First-principles data

Q: What does r²SCAN+rVV10 give for orthorhombic TiMoSe4 (titanium molybdenum selenide) (No. 35)?
A: The mean density of states in a window of roughly ±0.2 eV centred on E_F is 0.597 states/eV per atom.

Task: estimate the optB86b-vdW result for Y3Pd2In3 (P-62m) (-1.6% biaxial strain in the (0001) plane).
Answer: mean density of states in a window of roughly ±0.2 eV centred on E_F 0.666 states/eV per atom